Simulation summary

melt-quenched amorphous InGaZnO4 (quench rate 270 K/ps), O atom (neighbours Ga at 1.87 Å (which has 3 O), Zn at 2.04 Å (4 O), In at 2.18 Å (5 O), In at 2.29 Å (6 O); 3.25 Å from the defect) at an O vacancy (charge 0; the missing O was bonded to 1 In and 2 Ga; nearest metals Ga at 1.7 Å, In at 2.0 Å, Ga at 2.1 Å, Ga at 3.0 Å and Zn at 3.3 Å); r2SCAN ΔSCF (remark: not checked against measurements; a learned potential made the glass); oxygen 1s core-level binding energy minus its mean value in the film without defects -0.48 eV